Calculated properties

* Ir(CH3C(O)CHC(CH2)O)(C2H4)2* → Ir(C2H4)2* + CH3C(O)CHC(CH2)O* on Ir(100): optB88-vdW//rev-vdW-DF2 (remark: the same calculation in rev-vdW-DF2 missed its lab check; a bond is so stretched that an adsorbate may be little more than its pieces; the barrier may be too low, as DFT didn't follow the whole path) E_a from the adsorbed reactant 0.22 eV
* 4H-SiC [P63mc], B on C's site next to a vacancy of Si, on the hexagonal site of Si and the quasi-cubic site of C, net spin 1 μB at charge 0 and 2 μB at charge -1, in a metastable form at charge 0: r²SCAN (remark: the same atoms are lower as another defect; may be a broken-symmetry spin state; such barriers missed their lab check, and real ones can be far lower) classical hole capture barrier at charge -1 from the configuration coordinate diagram 0.32 eV, E_b (Marcus), hole capture, q = -1 0.25 eV
* reaction Al(C2H5)3* → Al(C2H5)2* + C2H5* on Al/Sc-terminated Al3Sc(111) precovered with 2.5 (MeCp) per nm², lateral cell area: 2.03 nm²: harmonic transition-state theory on RPBE//rev-vdW-DF2 (remark: the layer rearranges into a higher form than its reference, and a lower one may exist; may include a further rebuilding of the surface; any barrier to entering the layer is left out; may be too fast, as any rise to the separated fragments isn't counted) log10(reaction probability per collision from the gas) at 300 °C, site blocking by the layer ignored -30.2
* non-crystalline Al2O3 carrying 7.2 OH per nm² of surface, C atom (in C12H33N4Zr; bonded to 3 H and N; one of 4 alike) of reacted Zr(NEtMe)4 (turned into C12H33N4Zr (with H from the slab, on O)), at a coverage of 0.45/nm²: r²SCAN+rVV10 (remark: one small patch, and a learned potential made the glass; the surface is metastable, as it has a lower form; other products may be lower) C–H bond length 1.10 Å, C–N bond length 1.45 Å, height z (z = 0 at the top heavy atom of the adsorbate-free surface) 3.6 Å
* short-circuited W(110)/ZrO2(001)/W(110) capacitor with a polar Pca2_1 film, abrupt single-domain model, 10 cation planes across the film, bcc W lattice-matched to the film by strain, cubic fluorite as the polarization reference: PBEsol with a finer k-mesh on r²SCAN+rVV10 geometries (remark: the same calculation in r2SCAN+rVV10 missed its lab check; includes any change in the interface's bonding) change in electron barrier height on polarisation reversal (pointing away from the electrode minus towards it) -0.29 eV
* C2H4 adsorbed on hydroxylated monoclinic HfO2(001), with 7.6 bridging OH per nm², coverage 0.95 per nm², intact: r²SCAN+rVV10 Bader charge on the adsorbate (net, positive for electron loss) 0.03 e, vacuum level shift upon adsorption -0.11 eV
* H diffusion along the coincidence interface of Cu(111) with two sheets of graphene, 12:13 coincidence cell, 16.1° rotation, graphene strained -1.5% and -1.5%: rev-vdW-DF2 (remark: the same calculation in r2SCAN missed its lab check; an idealized interface) E_a along [-101], with any defect formation energy included 0.17 eV, E_a along [1-21], with any defect formation energy included 0.17 eV, change in diffusion activation energy from bulk to boundary (direction of lowest activation energy) -0.16 eV, E_a,gb(min) − E_a,bulk + ΔE_seg -0.77 eV
* CoAl [No. 221], (110)[001] shear with a fixed superimposed hydrostatic pressure of 4 GPa, other stresses relaxed to their hydrostatic values, stress and strain in excess of the hydrostatic preload: RPBE true stress in shear at 1.4% strain 2.03 GPa, true stress in shear at 3.5% strain 5.03 GPa, true stress in shear at 7% strain 9.70 GPa, true stress in shear at 10.5% strain 13.8 GPa, true stress in shear at 14% strain 17.1 GPa, true stress in shear at 17.5% strain 19.5 GPa
* alpha-quartz GeO2 [P3121], interstitial H, net spin 1 μB at charge 0 and 0 μB at charge -1: DD-r²SCAN (remark: one charge is never the lowest (negative U); such values missed their lab check) vertical photoionization energy for electron emission from charge state -1 4.99 eV, vertical emission energy for radiative hole capture at charge state -1 2.83 eV, vertical optical ionization energy, hole to the valence band, initial charge state 0 7.80 eV
* RhCl(CO)2* on Al-precovered Rh(211), 5.6 Al nm⁻², lateral cell area: 1.07 nm²: rev-vdW-DF2 (remark: a ligand is bound by another atom than usual; an adsorbed state may be short-lived; it may split as it lands) Rh–O bond length in the adsorbate 2.37 Å, Rh–Cl bond length in the adsorbate 2.65 Å
* LaSi2 [No. 141], vacancy–O defect pair (V_Si–O_i): r²SCAN (remark: not checked against measurements) formation energy relative to the most stable O site in the extreme La-rich limit, where a native defect has zero formation energy 0.00 eV, formation energy relative to the most stable O site in the extreme Si-rich limit, where a native defect has zero formation energy 1.06 eV, formation energy above that of the most favorable O site, for chemical potentials at the middle of their allowed range 0.48 eV
* HfZrO4 [No. 7], Si–Al defect pair (Si_Hf–Al_Hf), polar orthorhombic phase, Hf and Zr in alternate (001) planes, charge 0, spin 1/2, about C1 symmetry, nucleus: O with 1 Hf at 2.05 Å, 1 Al at 2.08 Å, 1 Zr at 2.17 Å and 1 O at 2.19 Å, 2.19 Å from the atom with the most spin: r²SCAN on HSE06 geometries (remark: a lower, rearranged state exists; in a test radical the isotropic part was over 25% off the all-electron value) isotropic hyperfine interaction with the oxygen-17 nucleus -86.6 MHz, ¹⁷O dipolar hyperfine coupling T (A∥ = a_iso + 2T) -47.5 MHz